## gas-phase dissociative electron attachment e⁻ + NbF5(OMe2) → NbF4(OMe2)⁻ (as loosely held pieces) + F
ωB97M-V//ωB97X-D3(BJ) results
remark: not checked against measurements
Eth (thermochemical, 0 K): 4.35 eV

## hafnium diboride (HfB₂) (P6/mmm), Cl interstitial, in equilibrium with HCl and H₂ at 1 bar each, compound phases excluded
r²SCAN results
remark: not checked against measurements
base-10 logarithm of the solid solubility of chlorine at 100 °C in atoms per matrix atom: -185.6
base-10 logarithm of the solid solubility of chlorine at 400 °C in atoms per matrix atom: -105.3
base-10 logarithm of the solid solubility of chlorine at 800 °C in atoms per matrix atom: -68.1

## hexagonal lanthanum oxide (P3̄m1), pair made of a F atom occupying an O lattice site and the O vacancy, charge -3, spin 1, on the O site with 6 La at a mean 2.73 Å and the O site with 4 La at a mean 2.39 Å, about C1 symmetry, nucleus: O with 4 La at 2.36 to 2.45 Å, 5.97 Å from the atom with the most spin
r2SCAN on HSE06 geometries results
remark: the ground state is unsure; the sign means little, as η is near 1
¹⁷O CQ: 0.38 MHz

## amorphous In-Ga-O with In:Ga = 2:1, In atom (bonded to 5 O; 3.58 Å from the defect) at an O vacancy holding two H (charge +2; as one H on metal and a hydroxyl; the missing O was bonded to 4 In; nearest metals In at 2.1 Å, In at 2.2 Å, In at 2.5 Å, In at 2.6 Å and Ga at 3.6 Å)
r²SCAN results
remark: not checked against measurements; a learned potential made the glass; without the cell's charged background, about 0.2 eV higher per unit of positive charge; with the core hole its sign may differ
ΔEB(In 1s, initial state) with respect to the pristine-film In average: 0.12 eV
initial-state ΔBE(In 1s) vs. the same atom without the defect: 0.09 eV

## amorphous InGaZnO_x (In/Ga/Zn molar ratio 2/1/2), Ga atom (bonded to 4 O; 3.74 Å from the defect) at an O vacancy holding one H (charge +1; as H on metal; the missing O was bonded to 2 In and 1 Zn; nearest metals In at 2.1 Å, Zn at 2.5 Å, Zn at 2.6 Å, In at 2.7 Å and Zn at 3.2 Å)
LAK on r2SCAN geometries results
remark: such values missed their lab check; a learned potential made the glass
⁷¹Ga C_Q: 10.2 MHz

## cadmium telluride (CdTe), Bi atom occupying a Cd lattice site
HSE results
remark: spin-orbit coupling matters here, and is left out
(+/0) defect level above the top of the valence band: 1.51 eV
(+/0) defect level below the bottom of the conduction band: 0.06 eV
experiment: CdTe (F-43m): defect level above the valence band = 0.71 eV (single crystal, for Bi, donor, Cd site), defect level above the valence band = 0.71 eV (single crystal, for Bi, donor, Bi on Cd site)

## amorphous InGaZnO_x (In/Ga/Zn molar ratio 10/1/1), O atom (bonded to 3 In; 3.04 Å from the defect) at an O vacancy (charge +2; the missing O was bonded to 4 In; nearest metals In at 2.3 Å, In at 2.5 Å, In at 2.5 Å, In at 3.1 Å and In at 3.6 Å)
r²SCAN results
remark: not checked against measurements; a learned potential made the glass; without the cell's charged background, about 0.2 eV higher per unit of positive charge; with the core hole its sign may differ
ΔEB(O 1s, initial state) with respect to the pristine-film O average: 0.38 eV
initial-state ΔBE(O 1s) vs. the same atom without the defect: 0.54 eV

## reaction in water in which H₂O₂, acting with the F⁻ anion, oxidizes the Ge–Si bond of GeH(SiH₃)₂-SiH₃ (a molecular model of SiGe), stepwise oxidation by 1 molar preassociated etchant with 3 added explicit waters
LC-ωPBE-D3(BJ)/SMD//B3LYP-D4 results
remark: this method missed its lab check; ωB97M-V's barriers for Ge and SiGe are far above those from measured etch rates
activation free energy at 25 °C (largest rise from the reactants or any earlier minimum): 133.8 kJ mol⁻¹
lg(k/s⁻¹) per bond from Eyring theory at 25 °C and c(preassociated etchant) = 1 mol/L: -10.6

## amorphous In-Zn-O with In:Zn = 5:1, O atom (bonded to 3 In; to 4 In and 1 Zn without the defect; 1.53 Å from the defect) at interstitial H (charge -1; as a hydroxyl; nearest metals Zn at 2.2 Å, In at 2.4 Å, In at 2.5 Å, In at 2.7 Å and In at 3.1 Å)
r²SCAN results
remark: not checked against measurements; a learned potential made the glass; the structure isn't a minimum in HSE06; it may ionize in a larger cell; metals trap two of the electrons, and in HSE06 such forms are almost never as stable as charge +1; includes a lasting rearrangement of the glass; without the cell's charged background, about 0.2 eV higher per unit of positive charge; with the core hole its sign may differ
ΔEB(O 1s, initial state) with respect to the pristine-film O average: 0.06 eV
initial-state ΔBE(O 1s) vs. the same atom without the defect: -0.12 eV

## lone Au adatom on stepped Rh(111) at the B step (triangular microfacet)
transition-state theory on r2SCAN+rVV10 with PBEsol's prefactor results
remark: this method missed its lab check on barriers; the slab's magnetism may be an artefact
per-path rate constant for adatom hopping on the terrace at 25 °C: 5.8e+09 s⁻¹
per-path rate constant for adatom hopping on the terrace at 100 °C: 1.7e+10 s⁻¹
per-path rate constant for adatom hopping on the terrace at 250 °C: 5.6e+10 s⁻¹

## m-hafnium oxide, pair made of a Ca atom occupying a Hf lattice site and a Si atom occupying a Hf lattice site, charge -1, spin 1/2, about C1 symmetry, nucleus: Ca with 7 O at 2.19 to 2.78 Å, part of the defect, 2.78 Å from the atom with the most spin
HSE results
remark: this charge is never the stable one; the isotropic part lacks core polarization
isotropic hyperfine coupling constant a_iso of ⁴³Ca: -1.44 MHz
anisotropic ⁴³Ca hyperfine constant b (A∥ = a + 2b): -0.44 MHz

## bare Ta(110), C atom (in CH3; bonded to 3 H, and to 3 Ta of the surface) of reacted Pt(MeCp)Me3 (split into C8H13Pt (on Ta) and CH3 (on Ta)), coverage 0.81 per nm²
r2SCAN ΔSCF on r2SCAN+rVV10 geometries results
remark: its lab check passed, but had no case like this; other products may be lower
BE(C 1s) relative to the Fermi edge with single-line experimental calibration: 283.96 eV

## otherwise clean germanium (001)-(2×1) surface, reaction Ga(CH3)2* → GaCH3* + CH3* (decomposition of an adsorbed fragment; the group's CH3 moves to a surface Ge atom that is three or more bonds from its site, and its Ga atom bonds to a surface Ge atom that is two bonds from its site) at the two atoms of one dimer (Ge-Ga(CH3)2 and Ge-CH3), 2.56 nm² simulation cell
r2SCAN+rVV10 results
C–Ge distance for the bond formed in the reaction, in the product: 1.98 Å
Ga–Ge distance for the bond formed in the reaction, in the product: 2.53 Å

## chlorine substituting for oxygen in amorphous Ga₂O₃, on a threefold-coordinated O site with Ga neighbors at 1.81, 1.87 and 1.92 Å in the pristine host
DD-PBE0 results
remark: a learned potential made the glass; not checked against measurements; one site in one model
Fermi level, counted upwards from the conduction band minimum, at which the ion takes two electrons and parts into a neutral O vacancy and a distant ion (charge +1): -1.19 eV

## Ir self-diffusion along the Σ11 (113)[1-10] symmetric tilt grain boundary in fcc Ir
GGA-PBEsol results
remark: the same calculation in r2SCAN missed its lab check
activation enthalpy of diffusion in the [11̄0] direction, including any defect formation enthalpy: 2.83 eV
activation enthalpy of diffusion in the [332̄] direction, including any defect formation enthalpy: 4.16 eV
activation energy in the easiest direction minus the bulk value: -1.88 eV

## amorphous In-Zn-O with In:Zn = 2:1, In atom (bonded to 6 O at 2.17 to 2.29 Å), pristine, quenched model 3
HSE06 on r2SCAN geometries results
remark: such values missed their lab check, which had only other elements; a learned potential made the glass
¹¹⁵In C_Q: 143 MHz

## overall reaction RhCl(CO)₂ (g) + 2Al(CH₃)₃ (g) → RhAl (s) + Al(CH₃)₂Cl (g) + 2CO (g) + 4CH₃ (g)
ωB97M-V with measured sublimation enthalpies and rev-vdW-DF2's formation energy of the solid results
remark: this method missed its lab check
ΔH_298K for the reaction: 2.95 eV

## amorphous InGaZnO_x (In/Ga/Zn molar ratio 2/1/3), O atom (bonded to 1 In, 1 Ga and 2 Zn; 3.65 Å from the defect) at interstitial H (charge +1; as a hydroxyl; nearest metals Zn at 2.4 Å, Zn at 2.4 Å, In at 2.5 Å, In at 2.6 Å and In at 2.7 Å)
r²SCAN results
remark: such values missed their lab check; a learned potential made the glass; the sign means little, as η is near 1
¹⁷O QCC (C_Q): 1.82 MHz
asymmetry parameter of the nuclear quadrupole interaction: 0.92

## zirconium silicate (ZrSiO₄) (I4₁/amd), Al atom occupying a Si lattice site, spin state with total moment 2 μB for defect charge +1 and 1 μB for defect charge 0
DD-r2SCAN + one-dimensional multiphonon theory with HSE06 coupling results
remark: the same atoms are lower as another defect; the carrier changes its orbital on the way; from an extrapolated curve; such values missed their lab check badly, and real capture can be far faster
σp(T = 300 K) for direct multiphonon capture of a hole at a defect of charge 0: 1.1e-14 cm²

## ZnO (wurtzite), Na content 8.33% and B content 8.33% of cation sites, zero stress, one Zn₄₀Na₄B₄O₄₈ special quasirandom structure (SQS), single-domain
DFT-LDA results
remark: not checked against measurements
piezoelectric tensor element e33: 1.52 C/m2
piezoelectric tensor element e31: -0.46 C/m2
piezoelectric tensor element e15: -0.47 C/m2
effective thin-film piezoelectric coefficient e31,f: -1.24 C/m2

## SiO₂(101) surface in the α-cristobalite phase with a silanol number of 4.9 OH/nm² (single silanols), etch step (*O)ZrF3 + HCl(g) → *OH + ZrClF3(g) (HCl breaking the last Zr-O back bond; once the site has reacted with 2 HF; Zr in place of the reacting Si atom; the site also has a dative bond to *OH), lateral cell size: 1.63 nm²
rev-vdW-DF2//r2SCAN+rVV10 results
remark: not checked against measurements
reactant adsorption energy (negative if bound): -0.30 eV
overall reaction energy (isolated reactants to isolated products): 0.91 eV
E(separated products) − E(separated reactants) at the best site found: 0.82 eV
adsorbed product complex energy with respect to the isolated reactants: -0.27 eV
E_des of the gaseous product: 1.18 eV

## Ge-Si bond breaking by HF(aq) plus H₃O⁺(aq) in SiGe modeled as a GeH₂(SiH₃)-SiH₃ cluster, 3 extra explicit water molecules, etchant 1 M with components pre-complexed, dissociative route
LC-ωPBE-D3(BJ)/SMD//B3LYP-D4 results
remark: this method missed its lab check; the change with temperature is unreliable; ωB97M-V's barriers for Ge and SiGe are far above those from measured etch rates
lg(k/s⁻¹) per bond from Eyring theory at 80 °C and c(preassociated etchant) = 1 mol/L: -16.6

## otherwise H-covered Si(001)-2×1, band of the rock of GeH3 bonded to Si (mixed with the motion of the slab's own bonds; 2 modes per cell) at the reacting site after the step Ge2H6(g) → GeH3* + GeH3* (at the two atoms of one dimer (bare Si and bare Sn)), 2.4 nm² cell
GGA-PBEsol results
remark: not checked against measurements; the product may have lower forms
infrared intensity I⊥ (per cell, field perpendicular to the surface plane): 1.2 km/mol

## monoclinic P21/c polymorph of ZrO₂ doped with aluminum (6.25% of metal sites, each cation plane normal to the polar phase's b axis filled before the adjacent one is started) and compensated by oxygen vacancies (1.56% of oxygen sites), variable-cell relaxation to zero stress, Zr₃₀Al₂O₆₃ supercell
HSE06 on r2SCAN+rVV10 geometries results
remark: not checked against measurements
energy of the highest filled state with respect to the polar Pca2_1 phase's, with the anions as the alignment reference: 0.04 eV
CBM relative to the polar Pca21 phase's CBM, anion-aligned: -0.03 eV